Task: estimate the r²SCAN result for Bi incorporated on the Sc sublattice (Bi_{Sc}) (6-fold site) in Br12CSc7 in R3, #146 (7.14% Bi) (remark: doubtful: a missing or small moment may come from starting with too little spin, or none).
Answer: density of states within about 0.4 eV of the Fermi energy 0.391 states/eV per atom